Q: What does ωB97M-V//ωB97X-D3(BJ) give for loss of Br⁺ from gas-phase YBr2(NH2)⁺ leaving neutral YBr(NH2) (remark: not checked against measurements)?
A: The energy of dissociation at 0 K is 7.36 eV.